vacuum-separated HfO₂ (101) slab containing 6 cation planes and constructed from the tetragonal structure (space group P42/nmc), orientation given for a 3.6 × 3.6 × 5.2 Å bulk cell, uncapped, calcium doping in the outermost cation plane, 1 Ca in place of Hf with 1 oxygen vacancy per 45 Å² cell by LDA on r2SCAN+rVV10 geometries (remark: the same calculation in r2SCAN+rVV10 missed its lab check; includes the doped film's leaving its phase; the doped film is only metastable with the dopants in the middle) => segregation energy from the film's middle (negative if favorable) -2.132 eV per Ca